- InGaZnO4 (indium gallium zinc oxide) (P2/m), Li substituting for Zn paired with N substituting for O, Ga and Zn ordered in rows, charge -1, spin 1/2, on the O site with 2 Ga and 2 Zn at a mean 2.03 Å, about Cs symmetry, nucleus: Ga with 4 O at 1.88 to 2.09 Å and 1 N at 1.90 Å, 1.9 Å from the atom with the most spin, mean of 2 alike: HSE06 (remark: the isotropic part lacks core polarization) ⁶⁹Ga isotropic hyperfine coupling -133 MHz, dipolar hyperfine coupling T(⁶⁹Ga) (A∥ = A_iso + 2T) 1.48 MHz
- wurtzite GaN (P63mc), F on N's site next to a vacancy of Ga, charge +1, spin 1, about Cs symmetry, nucleus: Ga with 4 N at 1.87 to 1.98 Å, 4.68 Å from the atom with the most spin: r2SCAN on HSE06 geometries (remark: the ground state is unsure; the isotropic part lacks core polarization; in a test radical the isotropic part was over 25% off the all-electron value) ⁶⁹Ga isotropic hyperfine coupling -18.2 MHz, dipolar hyperfine coupling T(⁶⁹Ga) (A∥ = A_iso + 2T) 1.01 MHz
- ZB gallium(III) arsenide, F substituting for As, charge +1, spin 1/2, about Cs symmetry, nucleus: Ga with 3 As at 2.40 to 2.42 Å, 4.21 Å from the atom with the most spin: r2SCAN on HSE06 geometries (remark: this charge is never the stable one; the isotropic part lacks core polarization; in a test radical the isotropic part was over 25% off the all-electron value) ⁶⁹Ga isotropic hyperfine coupling 45.4 MHz, dipolar hyperfine coupling T(⁶⁹Ga) (A∥ = A_iso + 2T) 16.7 MHz
- monoclinic gallia, N substituting for O paired with an O monovacancy, charge +2, spin 1/2, on the O site with 4 Ga at a mean 2.01 Å and the O site with 3 Ga at a mean 1.87 Å, about C1 symmetry, nucleus: Ga with 4 O at 1.85 to 2.08 Å and 1 N at 1.93 Å, 1.93 Å from the atom with the most spin: HSE06 (remark: the isotropic part lacks core polarization) ⁶⁹Ga isotropic hyperfine coupling -126 MHz, dipolar hyperfine coupling T(⁶⁹Ga) (A∥ = A_iso + 2T) 3.70 MHz
- zinc-blende gallium(III) phosphide (F-43m), Ga monovacancy, charge 0, spin 3/2, about Td symmetry, nucleus: Ga with 4 P at 2.36 Å, 4.58 Å from the atom with the most spin, mean of 12 alike: DD-PBE0 on HSE06 geometries (remark: the isotropic part lacks core polarization) ⁶⁹Ga isotropic hyperfine coupling -3.23 MHz, dipolar hyperfine coupling T(⁶⁹Ga) (A∥ = A_iso + 2T) -0.10 MHz